Calculated properties

## titania (P42/mnm, No. 136), rutile type, tensile loading in the [100] direction, transverse and shear stresses relaxed
DFT-r2SCAN results
remark: past the first instability in r2SCAN
strain perpendicular to both the pulling direction and [010] at 17.5% axial extension: -2.6 %
strain perpendicular to both the pulling direction and [010] at 20% axial extension: -2.8 %
strain perpendicular to both the pulling direction and [010] at 22.5% axial extension: -3.1 %
strain perpendicular to both the pulling direction and [010] at 25% axial extension: -3.3 %
strain perpendicular to both the pulling direction and [010] at 27.5% axial extension: -3.4 %
strain perpendicular to both the pulling direction and [010] at 30% axial extension: -3.6 %

## molybdenum (Im-3m, No. 229), ordered substitutional alloy with Cd occupying 1/16 of the Mo sites, Mo15Cd (Pm-3m), neutral cell, [100] uniaxial tension with lateral and shear stresses relaxed
DFT-r2SCAN results
[010] lateral strain at a longitudinal tensile strain of 1%: -0.3 %
[010] lateral strain at a longitudinal tensile strain of 2.5%: -0.7 %
[010] lateral strain at a longitudinal tensile strain of 5%: -1.4 %
[010] lateral strain at a longitudinal tensile strain of 7.5%: -2.1 %
[010] lateral strain at a longitudinal tensile strain of 10%: -2.9 %
[010] lateral strain at a longitudinal tensile strain of 11.2%: -3.3 %

## ruthenium metal (Fm-3m, No. 225), under uniaxial compression along [110], all other stress components relaxed
DFT-r2SCAN results
remark: past the first instability in r2SCAN
lateral strain normal to both the load axis and [001] at 16% axial compression: 1.9 %

## niobium mononitride (Fm-3m, No. 225), under uniaxial compression along [100], all other stress components relaxed
DFT-r2SCAN results
remark: in r2SCAN the structure is unstable, or nearly so, even before it's strained
transverse strain along [010] at 0.8% compressive strain: 0.1 %
transverse strain along [010] at 2% compressive strain: 0.4 %
transverse strain along [010] at 4% compressive strain: 0.8 %
transverse strain along [010] at 6% compressive strain: 1.2 %
transverse strain along [010] at 8% compressive strain: 1.8 %
transverse strain along [010] at 10% compressive strain: 2.4 %